In experiments on Si3N4 (P31c), the formation enthalpy is -828.9 kJ/mol, or -1.227 eV/atom (α). Calculations on α-trisilicon tetranitride (space group P31c, no. 159) with PET-OMAD-S (machine-learned potential) yield an energy of formation of -1.26 eV per atom.
Calculations on trigonal Ge5Si (space group P-3m1, no. 164) with PBEsol yield an elastic constant C33 of 158.9 GPa, an elastic constant C44 of 47.13 GPa, a Poisson's ratio (Hill average) of 0.210, a Vickers hardness (empirical estimate) of 7.917 GPa, a longitudinal speed of sound in a polycrystal of 5.419 km/s and a transverse speed of sound in a polycrystal of 3.284 km/s.